First-principles data

transition-state theory on ωB97M-V//r²SCAN+rVV10 gives the etch step (*N)2SiF2 + H2(g) → (*N)SiHF2 + *NH (H2 breaking the Si-N back bond; once the site has reacted with 1 HF; the site also has a dative bond to *NH2) on β-Si3N4(0001) with 6.0 NH2 and 6.0 NH per nm² (1.50 nm² cell) (remark: r2SCAN+rVV10 missed its lab check on barriers) a log10(rate/s⁻¹) per free site, from the gas at 1 Torr and 25 °C of -28.1, a log10(rate/s⁻¹) per free site, from the gas at 1 Torr and 250 °C of -14.6 and a log10(rate/s⁻¹) per free site, from the gas at 1 Torr and 600 °C of -7.4. transition-state theory on ωB97M-V//r²SCAN+rVV10 predicts that the reaction SiH2Cl2(g) → SiHCl2* + H* (dissociative adsorption; SiHCl2 goes to the Ge atom and H to the Si atom) at the two atoms of one dimer (bare Si and bare Ge) on otherwise H-covered Si(001)-2×1 (2.36 nm² cell) (remark: r2SCAN+rVV10 missed its lab check on barriers) has a log10(rate/s⁻¹) per free site from the gas at 1 Torr, 400 °C of 1.8, a log10(rate/s⁻¹) per free site from the gas at 1 Torr, 600 °C of 1.7, a log10(rate/s⁻¹) per free site from the gas at 1 Torr, 800 °C of 1.7, a log10(rate/s⁻¹) per free site from the gas at 1 Torr, 1000 °C of 1.7, a base-10 logarithm of the rate constant (s⁻¹) at 400 °C, with the adsorbed state as the initial state of 10.0 and a base-10 logarithm of the rate constant (s⁻¹) at 600 °C, with the adsorbed state as the initial state of 10.5. transition-state theory on HSE06-D3(BJ)//r²SCAN+rVV10 predicts that the etch step (*Si)2(*SiH)SiH + HCl(g) → (*Si)2SiHCl + *SiH2 (HCl breaking the Si-Si dimer bond; doped with As; As in place of a subsurface Si, two bonds from the site) on Si(100)-(2×1):H with one H per dimer atom (1.18 nm² surface cell) (remark: r2SCAN+rVV10 missed its lab check on barriers; a state is metallic, and so sensitive to the k-mesh; for very heavy doping, and the dopant's effect is uncertain by about 0.1 eV; its electronic state is in doubt) has a log10(r/s⁻¹) for barrier crossing per vacant site from the gas at 1 Torr and 25 °C of -13.6, a log10(r/s⁻¹) for barrier crossing per vacant site from the gas at 1 Torr and 250 °C of -6.0, a log10(r/s⁻¹) for barrier crossing per vacant site from the gas at 1 Torr and 600 °C of -1.8, a log10 of the forward rate constant (s⁻¹) at 25 °C, starting from the adsorbed reactant of -7.3 and a log10 of the forward rate constant (s⁻¹) at 250 °C, starting from the adsorbed reactant of 1.2. transition-state theory on RPBE//r²SCAN+rVV10 predicts that the reaction SiH3Cl(g) → SiH3* + Cl* (dissociative adsorption) at two neighbouring top atoms (bare C and bare C) on otherwise H-passivated 4H-SiC(0001̄) (0.98 nm² surface cell) (remark: r2SCAN+rVV10 missed its lab check on barriers; a spin crossing wasn't calculated; its electronic state is in doubt) has a log10(rate/s⁻¹) per free site from the gas at 1 Torr, 1100 °C of -1.1, a log10(rate/s⁻¹) per free site from the gas at 1 Torr, 1350 °C of -0.4 and a log10(rate/s⁻¹) per free site from the gas at 1 Torr, 1600 °C of 0.1. transition-state theory on rev-vdW-DF2//r²SCAN+rVV10 predicts that the reaction O-SiH3* + H2O → O-SiH2(OH)* + H2 (co-reactant's ligand exchange; following O-H* + SiH3(NiPr2) → O-SiH3* + HNiPr2; the grafted Si is bonded to one O of the surface) on amorphous InGaZnO4 with 6.9 OH per nm² (1.16 nm² cell) (remark: r2SCAN+rVV10 missed its lab check on barriers; a higher saddle may lie on the way; one patch of a glass that a learned potential made; the barrier may be largely the molecule's release from another site) has a log10(rate/s⁻¹) per free site from the gas at 1 Torr, 100 °C of -5.9, a log10(rate/s⁻¹) per free site from the gas at 1 Torr, 200 °C of -4.7, a log10(rate/s⁻¹) per free site from the gas at 1 Torr, 300 °C of -3.9, a log10(rate/s⁻¹) per free site from the gas at 1 Torr, 400 °C of -3.3, a base-10 logarithm of the rate constant (s⁻¹) at 100 °C, with the adsorbed state as the initial state of -4.7 and a base-10 logarithm of the rate constant (s⁻¹) at 200 °C, with the adsorbed state as the initial state of -1.1. transition-state theory on HSE06-D3(BJ)//r²SCAN+rVV10 predicts that the etch step HBr(g) → Br (on 1 In) + H (on 1 As) (HBr splitting its H-Br bond, starting over In and As) on pristine InAs(110) surface (1.57 nm² surface cell) (remark: not checked against measurements) has a log10(rate/s⁻¹) per free site, from the gas at 1 Torr and 600 °C of 4.2, a base-10 logarithm of the forward rate constant in s⁻¹ at 25 °C, with the adsorbed state as the initial state of 9.0, a base-10 logarithm of the forward rate constant in s⁻¹ at 250 °C, with the adsorbed state as the initial state of 10.1 and a base-10 logarithm of the forward rate constant in s⁻¹ at 600 °C, with the adsorbed state as the initial state of 10.7. transition-state theory on rev-vdW-DF2//r²SCAN+rVV10 gives the etch step (*O)3Si(NH2) + H2O(g) → (*O)2Si(NH2)(OH) + *OH (H2O breaking the Si-O back bond) on α-cristobalite SiO2(101) with 4.9 single silanols per nm² (1.63 nm² cell) (remark: r2SCAN+rVV10 missed its lab check on barriers) a log10(r/s⁻¹) for barrier crossing per vacant site from the gas at 1 Torr and 25 °C of -16.6, a log10(r/s⁻¹) for barrier crossing per vacant site from the gas at 1 Torr and 250 °C of -8.8, a log10(r/s⁻¹) for barrier crossing per vacant site from the gas at 1 Torr and 600 °C of -4.6, a log10 of the forward rate constant (s⁻¹) at 25 °C, starting from the adsorbed reactant of -13.9, a log10 of the forward rate constant (s⁻¹) at 250 °C, starting from the adsorbed reactant of -2.9 and a log10 of the forward rate constant (s⁻¹) at 600 °C, starting from the adsorbed reactant of 3.0. transition-state theory on RPBE//r²SCAN+rVV10 predicts that the reaction H2S(g) → SH* + H* (dissociative adsorption) at the two atoms of one dimer (bare As and bare As) on clean β2(2×4) reconstruction of GaAs(001) (first-layer dimer, supercell area 2.55 nm²) (remark: r2SCAN+rVV10 missed its lab check on barriers; the saddle may be that of another motion) has a log10(rate/s⁻¹) per free site from the gas at 1 Torr, 400 °C of -5.8, a log10(rate/s⁻¹) per free site from the gas at 1 Torr, 550 °C of -4.3, a log10(rate/s⁻¹) per free site from the gas at 1 Torr, 700 °C of -3.3, a log10 of the rate coefficient in s⁻¹ for the barrier crossing out of an intermediate at 400 °C of 1.8, a log10 of the rate coefficient in s⁻¹ for the barrier crossing out of an intermediate at 550 °C of 3.7 and a log10 of the rate coefficient in s⁻¹ for the barrier crossing out of an intermediate at 700 °C of 5.0. transition-state theory on HSE06-D3(BJ)//r²SCAN+rVV10 with a ωB97M-V cluster correction gives the reaction Ge2H6(g) → GeH3* + GeH3* (dissociative adsorption; GeH3 goes to the Si atom and GeH3 to the P atom) at the two atoms of one dimer (bare Si and bare P) on otherwise H-covered Si(001)-2×1 (2.36 nm² cell) (remark: r2SCAN+rVV10 missed its lab check on barriers) a log10(rate/s⁻¹) per free site from the gas at 1 Torr, 400 °C of 0.1, a log10(rate/s⁻¹) per free site from the gas at 1 Torr, 600 °C of 0.7, a log10(rate/s⁻¹) per free site from the gas at 1 Torr, 800 °C of 1.0, a log10(rate/s⁻¹) per free site from the gas at 1 Torr, 1000 °C of 1.3, a base-10 logarithm of the rate constant (s⁻¹) at 400 °C, with the adsorbed state as the initial state of 7.0 and a base-10 logarithm of the rate constant (s⁻¹) at 600 °C, with the adsorbed state as the initial state of 8.3. transition-state theory on ωB97M-V//r²SCAN+rVV10 predicts that the reaction O-Hf(NEtMe)3* + H2O → O-Hf(NEtMe)2(OH)* + HNEtMe (co-reactant's ligand exchange; following O-H* + Hf(NEtMe)4 → O-Hf(NEtMe)3* + HNEtMe; the grafted Hf is bonded to two O and one OH of the surface) on hydroxylated monoclinic HfO2(001), with 7.6 bridging OH per nm² (1.06 nm² cell) (remark: r2SCAN+rVV10 missed its lab check on barriers; a higher saddle may lie on the way; the barrier may be largely the molecule's release from another site) has a log10(rate/s⁻¹) per free site from the gas at 1 Torr, 200 °C of 2.2, a log10(rate/s⁻¹) per free site from the gas at 1 Torr, 300 °C of 2.2, a log10(rate/s⁻¹) per free site from the gas at 1 Torr, 400 °C of 2.1, a base-10 logarithm of the rate constant (s⁻¹) at 100 °C, with the adsorbed state as the initial state of 1.0, a base-10 logarithm of the rate constant (s⁻¹) at 200 °C, with the adsorbed state as the initial state of 3.5 and a base-10 logarithm of the rate constant (s⁻¹) at 300 °C, with the adsorbed state as the initial state of 5.1. transition-state theory on r²SCAN+rVV10 gives the reaction AsH3(g) + H* → AsH2* + H2(g) (exchange with a surface group; the two bonds swap partners) at a surface Ge atom on hydrogen-covered germanium (110) surface (1.36 nm² surface cell) (remark: not checked against measurements) a log10(rate/s⁻¹) per free site from the gas at 1 Torr, 300 °C of -12.4, a log10(rate/s⁻¹) per free site from the gas at 1 Torr, 400 °C of -10.1 and a log10(rate/s⁻¹) per free site from the gas at 1 Torr, 500 °C of -8.3. transition-state theory on HSE06-D3(BJ)//r²SCAN+rVV10 gives the reaction GeH4(g) → GeH3* + H* (dissociative adsorption; GeH3 goes to the Si atom and H to the As atom) at the two atoms of one dimer (bare Si and bare As) on bare Si(001)-2×1 surface (2.36 nm² surface cell) (remark: r2SCAN+rVV10 missed its lab check on barriers; a lower path may exist; its electronic state is in doubt) a log10(rate/s⁻¹) per free site from the gas at 1 Torr, 400 °C of -1.9, a log10(rate/s⁻¹) per free site from the gas at 1 Torr, 600 °C of -0.6, a log10(rate/s⁻¹) per free site from the gas at 1 Torr, 800 °C of 0.3 and a log10(rate/s⁻¹) per free site from the gas at 1 Torr, 1000 °C of 0.9. transition-state theory on HSE06-D3(BJ)//r²SCAN+rVV10 predicts that the reaction Ga(CH3)3(g) + H* → Ga(CH3)2* + CH4(g) (exchange with a surface group; the molecule's C atom bonds to the surface group's H atom, and the rest of the molecule stays on the surface) at a surface N adatom on H-covered AlN(0001)-2×2 with N adatoms (1.00 nm² cell) (remark: not checked against measurements; a higher saddle may lie on the way) has a log10(rate/s⁻¹) per free site from the gas at 1 Torr, 1100 °C of -0.8, a log10(rate/s⁻¹) per free site from the gas at 1 Torr, 1350 °C of -0.5, a log10(rate/s⁻¹) per free site from the gas at 1 Torr, 1600 °C of -0.2, a base-10 logarithm of the rate constant (s⁻¹) at 1100 °C, with the adsorbed state as the initial state of 7.1, a base-10 logarithm of the rate constant (s⁻¹) at 1350 °C, with the adsorbed state as the initial state of 8.0 and a base-10 logarithm of the rate constant (s⁻¹) at 1600 °C, with the adsorbed state as the initial state of 8.6. transition-state theory on r²SCAN+rVV10 gives the reaction O-H* + SiH2Cl2 → O-SiH2Cl* + HCl (first ligand exchange) on hydroxylated α-Al2O3(0001), with 15.3 bridging OH per nm² (1.37 nm² cell) (remark: this method missed its lab check on barriers; the products lie above the transition state) a log10(rate/s⁻¹) per free site from the gas at 1 Torr, 100 °C of 4.6, a log10(rate/s⁻¹) per free site from the gas at 1 Torr, 200 °C of 3.7, a log10(rate/s⁻¹) per free site from the gas at 1 Torr, 300 °C of 3.1, a log10(rate/s⁻¹) per free site from the gas at 1 Torr, 400 °C of 2.7, a base-10 logarithm of the rate constant (s⁻¹) at 100 °C, with the adsorbed state as the initial state of 9.6 and a base-10 logarithm of the rate constant (s⁻¹) at 200 °C, with the adsorbed state as the initial state of 10.1.